formula; symmetry; system; method; remark; result
wurtzite GaN; P6_3mc, #186; pair made of a Li substitutional on Ga and the H interstitial, ground-state structure at each charge state q; HSEsol; not checked against measurements; "lowest principal value of the elastic dipole (positive if it expands the crystal) (charge 0) 3.7 eV; middle principal value of the elastic dipole (positive if it expands the crystal) (charge 0) 6.5 eV; highest principal value of the elastic dipole (positive if it expands the crystal) (charge 0) 7.4 eV"
baddeleyite-type HfO2; -; pair made of a Mg substitutional on Hf and a Nb substitutional on Hf, ground-state structure at each charge state q; DFT-r2SCAN; "the pair may not be bound; the supercell may bias an open shell's anisotropy; not checked against measurements"; "lowest principal value of the elastic dipole (positive if it expands the crystal) (charge -3, Fermi level at the valence band top) -0.7 eV; middle principal value of the elastic dipole (positive if it expands the crystal) (charge -3, Fermi level at the valence band top) 3.4 eV; highest principal value of the elastic dipole (positive if it expands the crystal) (charge -3, Fermi level at the valence band top) 14.3 eV"
beta-Si3N4; P63/m; Si on N's site next to Ti on Si's site, in its lowest form at each charge; DFT-HSE06; "the supercell may bias an open shell's anisotropy; not checked against measurements"; "lowest principal value of the elastic dipole (positive if it expands the crystal) (charge 0) -7.6 eV; middle principal value of the elastic dipole (positive if it expands the crystal) (charge 0) 12.6 eV; highest principal value of the elastic dipole (positive if it expands the crystal) (charge 0) 16.5 eV"
diamond-cubic Ge; Fd-3m, #227; divacancy (V2), ground-state structure at each charge state q; DFT-HSE06; the spin is unsure; "lowest principal value of the elastic dipole (positive if it expands the crystal) (charge -2, Fermi level at the valence band top) -15.4 eV; middle principal value of the elastic dipole (positive if it expands the crystal) (charge -2, Fermi level at the valence band top) -15.4 eV; highest principal value of the elastic dipole (positive if it expands the crystal) (charge -2, Fermi level at the valence band top) -8.2 eV"
w-AlN; -; pair made of a Be substitutional on Al and an O substitutional on N, ground-state structure at each charge state q; DFT-r2SCAN; not checked against measurements; "lowest principal value of the elastic dipole (positive if it expands the crystal) (charge 0) -7.4 eV; middle principal value of the elastic dipole (positive if it expands the crystal) (charge 0) -7.3 eV; highest principal value of the elastic dipole (positive if it expands the crystal) (charge 0) -0.9 eV"
4H-SiC; -; pair made of a Sc substitutional on Si and the O interstitial, ground-state structure at each charge state q; DFT-HSE06; "the spin is unsure; not checked against measurements"; "lowest principal value of the elastic dipole (positive if it expands the crystal) (charge +1, Fermi level at the valence band top) 6.8 eV; middle principal value of the elastic dipole (positive if it expands the crystal) (charge +1, Fermi level at the valence band top) 27.3 eV; highest principal value of the elastic dipole (positive if it expands the crystal) (charge +1, Fermi level at the valence band top) 43.1 eV"
tetragonal ZrSiO4; I4_1/amd, #141; pair made of a La substitutional on Zr and a P substitutional on Si, ground-state structure at each charge state q; HSEsol; "the supercell may bias an open shell's anisotropy; not checked against measurements"; "lowest principal value of the elastic dipole (positive if it expands the crystal) (charge +1, Fermi level at the valence band top) 21.0 eV; middle principal value of the elastic dipole (positive if it expands the crystal) (charge +1, Fermi level at the valence band top) 24.0 eV; highest principal value of the elastic dipole (positive if it expands the crystal) (charge +1, Fermi level at the valence band top) 25.1 eV"
ordered Hf0.5Zr0.5O2; Pc, #7; pair made of a Sc substitutional on Hf and a Ta substitutional on Hf, ordered alloy, lowest-energy configuration for each charge state; DD-r2SCAN; "the supercell may bias an open shell's anisotropy; not checked against measurements"; "lowest principal value of the elastic dipole (positive if it expands the crystal) (charge -1, Fermi level at the valence band top) -3.6 eV; middle principal value of the elastic dipole (positive if it expands the crystal) (charge -1, Fermi level at the valence band top) 0.6 eV; highest principal value of the elastic dipole (positive if it expands the crystal) (charge -1, Fermi level at the valence band top) 1.6 eV"
monoclinic ZrO2; P2_1/c, #14; pair made of a Ga substitutional on Zr and a Nb substitutional on Zr, ground-state structure at each charge state q; DFT-HSE06; not checked against measurements; "lowest principal value of the elastic dipole (positive if it expands the crystal) (charge 0) -14.9 eV; middle principal value of the elastic dipole (positive if it expands the crystal) (charge 0) -9.5 eV; highest principal value of the elastic dipole (positive if it expands the crystal) (charge 0) -3.7 eV"
wurtzite ZnO; P6_3mc, #186; pair made of an Ag substitutional on Zn and the H interstitial, ground-state structure at each charge state q; DFT-r2SCAN; not checked against measurements; "lowest principal value of the elastic dipole (positive if it expands the crystal) (charge 0) 11.3 eV; middle principal value of the elastic dipole (positive if it expands the crystal) (charge 0) 11.4 eV; highest principal value of the elastic dipole (positive if it expands the crystal) (charge 0) 11.8 eV"
monoclinic Ga2O3; -; pair made of a Fe substitutional on Ga and the H interstitial, ground-state structure at each charge state q; DFT-r2SCAN; "the supercell may bias an open shell's anisotropy; not checked against measurements"; "lowest principal value of the elastic dipole (positive if it expands the crystal) (charge 0) 2.7 eV; middle principal value of the elastic dipole (positive if it expands the crystal) (charge 0) 8.5 eV; highest principal value of the elastic dipole (positive if it expands the crystal) (charge 0) 8.7 eV"
α-Al2O3; R-3c, #167; pair made of a Ca substitutional on Al and a Ge substitutional on Al, ground-state structure at each charge state q; DFT-HSE06; "the supercell may bias an open shell's anisotropy; not checked against measurements"; "lowest principal value of the elastic dipole (positive if it expands the crystal) (charge +2, Fermi level at the valence band top) 16.3 eV; middle principal value of the elastic dipole (positive if it expands the crystal) (charge +2, Fermi level at the valence band top) 21.5 eV; highest principal value of the elastic dipole (positive if it expands the crystal) (charge +2, Fermi level at the valence band top) 34.1 eV"
cubic ZnSe; -; Se self-interstitial, ground-state structure at each charge state q; DFT-r2SCAN; not checked against measurements; "lowest principal value of the elastic dipole (positive if it expands the crystal) (charge +1, Fermi level at the valence band top) 10.5 eV; middle principal value of the elastic dipole (positive if it expands the crystal) (charge +1, Fermi level at the valence band top) 14.2 eV; highest principal value of the elastic dipole (positive if it expands the crystal) (charge +1, Fermi level at the valence band top) 15.8 eV"
zircon-type HfSiO4; -; pair made of a F substitutional on O and a La substitutional on Hf, ground-state structure at each charge state q; DD-r2SCAN; "the supercell may bias an open shell's anisotropy; not checked against measurements"; "lowest principal value of the elastic dipole (positive if it expands the crystal) (charge +1, Fermi level at the valence band top) 24.1 eV; middle principal value of the elastic dipole (positive if it expands the crystal) (charge +1, Fermi level at the valence band top) 28.6 eV; highest principal value of the elastic dipole (positive if it expands the crystal) (charge +1, Fermi level at the valence band top) 35.4 eV"
zinc blende ZnS; -; pair made of an Al substitutional on Zn and the H interstitial, ground-state structure at each charge state q; DFT-r2SCAN; "the pair may not be bound; not checked against measurements"; "lowest principal value of the elastic dipole (positive if it expands the crystal) (charge +2, Fermi level at the valence band top) 8.1 eV; middle principal value of the elastic dipole (positive if it expands the crystal) (charge +2, Fermi level at the valence band top) 8.6 eV; highest principal value of the elastic dipole (positive if it expands the crystal) (charge +2, Fermi level at the valence band top) 11.3 eV"
rutile SnO2; P42/mnm; Nb on Sn's site next to Zn on Sn's site, in its lowest form at each charge; DD-r2SCAN; not checked against measurements; "lowest principal value of the elastic dipole (positive if it expands the crystal) (charge -1, Fermi level at the valence band top) -2.6 eV; middle principal value of the elastic dipole (positive if it expands the crystal) (charge -1, Fermi level at the valence band top) -1.5 eV; highest principal value of the elastic dipole (positive if it expands the crystal) (charge -1, Fermi level at the valence band top) 2.7 eV"
wurtzite BeO; -; pair made of a F substitutional on O and an O vacancy defect, ground-state structure at each charge state q; DFT-r2SCAN; not checked against measurements; "lowest principal value of the elastic dipole (positive if it expands the crystal) (charge -1, Fermi level at the valence band top) 0.8 eV; middle principal value of the elastic dipole (positive if it expands the crystal) (charge -1, Fermi level at the valence band top) 0.9 eV; highest principal value of the elastic dipole (positive if it expands the crystal) (charge -1, Fermi level at the valence band top) 16.8 eV"
alpha-quartz GeO2; P3_121, #152; Br interstitial, most stable configuration on the diffusion path; DFT-r2SCAN; "a rival form or path lies close; not checked against measurements"; "lowest principal value of the elastic dipole (positive if it expands the crystal) (charge -1, Fermi level at the valence band top) 8.0 eV; middle principal value of the elastic dipole (positive if it expands the crystal) (charge -1, Fermi level at the valence band top) 10.1 eV; highest principal value of the elastic dipole (positive if it expands the crystal) (charge -1, Fermi level at the valence band top) 13.4 eV"
zinc blende BAs; -; pair made of a Si substitutional on As and a Si substitutional on B, ground-state structure at each charge state q; DD-r2SCAN; not checked against measurements; "lowest principal value of the elastic dipole (positive if it expands the crystal) (charge 0) 10.1 eV; middle principal value of the elastic dipole (positive if it expands the crystal) (charge 0) 10.1 eV; highest principal value of the elastic dipole (positive if it expands the crystal) (charge 0) 11.3 eV"
cubic CaF2; Fm-3m, #225; pair made of an O substitutional on F and an Y substitutional on Ca, ground-state structure at each charge state q; DFT-r2SCAN; "the supercell may bias an open shell's anisotropy; not checked against measurements"; "lowest principal value of the elastic dipole (positive if it expands the crystal) (charge +1, Fermi level at the valence band top) -1.3 eV; middle principal value of the elastic dipole (positive if it expands the crystal) (charge +1, Fermi level at the valence band top) 2.4 eV; highest principal value of the elastic dipole (positive if it expands the crystal) (charge +1, Fermi level at the valence band top) 3.0 eV"
cubic diamond (C); -; pair made of an Al substitutional and a Si substitutional, ground-state structure at each charge state q; DFT-HSE06; -; "lowest principal value of the elastic dipole (positive if it expands the crystal) (charge +1, Fermi level at the valence band top) 14.3 eV; middle principal value of the elastic dipole (positive if it expands the crystal) (charge +1, Fermi level at the valence band top) 59.3 eV; highest principal value of the elastic dipole (positive if it expands the crystal) (charge +1, Fermi level at the valence band top) 59.3 eV"
cubic Sc2O3; Ia-3, #206; S interstitial, most stable configuration on the diffusion path; DFT-HSE06; "a rival form or path lies close; not checked against measurements"; "lowest principal value of the elastic dipole (positive if it expands the crystal) (charge +2, Fermi level at the valence band top) 14.7 eV; middle principal value of the elastic dipole (positive if it expands the crystal) (charge +2, Fermi level at the valence band top) 17.5 eV; highest principal value of the elastic dipole (positive if it expands the crystal) (charge +2, Fermi level at the valence band top) 21.7 eV"
alpha-quartz SiO2; -; pair made of a F substitutional on O and a Ge substitutional on Si, ground-state structure at each charge state q; DD-r2SCAN; not checked against measurements; "lowest principal value of the elastic dipole (positive if it expands the crystal) (charge -1, Fermi level at the valence band top) -1.4 eV; middle principal value of the elastic dipole (positive if it expands the crystal) (charge -1, Fermi level at the valence band top) -0.9 eV; highest principal value of the elastic dipole (positive if it expands the crystal) (charge -1, Fermi level at the valence band top) 5.6 eV"
diamond cubic Si; Fd-3m, #227; pair made of a Pt substitutional and a S substitutional, ground-state structure at each charge state q; DD-r2SCAN; -; "lowest principal value of the elastic dipole (positive if it expands the crystal) (charge +2, Fermi level at the valence band top) -8.2 eV; middle principal value of the elastic dipole (positive if it expands the crystal) (charge +2, Fermi level at the valence band top) -8.2 eV; highest principal value of the elastic dipole (positive if it expands the crystal) (charge +2, Fermi level at the valence band top) 10.1 eV"
sphalerite ZnTe; -; Ti substitutional on Zn, ground-state structure at each charge state q; DFT-HSE06; not checked against measurements; "lowest principal value of the elastic dipole (positive if it expands the crystal) (charge +1, Fermi level at the valence band top) 3.4 eV; middle principal value of the elastic dipole (positive if it expands the crystal) (charge +1, Fermi level at the valence band top) 3.4 eV; highest principal value of the elastic dipole (positive if it expands the crystal) (charge +1, Fermi level at the valence band top) 4.2 eV"
cubic Y2O3; Ia-3; Sc on Y's site, in its lowest form at each charge; HSEsol; "the supercell may bias an open shell's anisotropy; not checked against measurements"; "lowest principal value of the elastic dipole (positive if it expands the crystal) (charge +1, Fermi level at the valence band top) -9.9 eV; middle principal value of the elastic dipole (positive if it expands the crystal) (charge +1, Fermi level at the valence band top) -5.3 eV; highest principal value of the elastic dipole (positive if it expands the crystal) (charge +1, Fermi level at the valence band top) -3.3 eV"
cubic MgO; Fm-3m, #225; pair made of a N substitutional on O and a Ti substitutional on Mg, ground-state structure at each charge state q; DFT-r2SCAN; not checked against measurements; "lowest principal value of the elastic dipole (positive if it expands the crystal) (charge +1, Fermi level at the valence band top) 3.0 eV; middle principal value of the elastic dipole (positive if it expands the crystal) (charge +1, Fermi level at the valence band top) 3.0 eV; highest principal value of the elastic dipole (positive if it expands the crystal) (charge +1, Fermi level at the valence band top) 3.1 eV"
CuAu-I ordered In0.5Ga0.5As; P-4m2, #115; Be substitutional on Ga, ordered alloy, lowest-energy configuration for each charge state; DFT-r2SCAN; not checked against measurements; "lowest principal value of the elastic dipole (positive if it expands the crystal) (charge -1, Fermi level at the valence band top) -6.4 eV; middle principal value of the elastic dipole (positive if it expands the crystal) (charge -1, Fermi level at the valence band top) -6.4 eV; highest principal value of the elastic dipole (positive if it expands the crystal) (charge -1, Fermi level at the valence band top) -3.8 eV"
zinc blende GaAs; -; pair made of an As antisite on the Ga site and a Te substitutional on As, ground-state structure at each charge state q; DFT-HSE06; -; "lowest principal value of the elastic dipole (positive if it expands the crystal) (charge +1, Fermi level at the valence band top) 5.5 eV; middle principal value of the elastic dipole (positive if it expands the crystal) (charge +1, Fermi level at the valence band top) 5.5 eV; highest principal value of the elastic dipole (positive if it expands the crystal) (charge +1, Fermi level at the valence band top) 10.0 eV"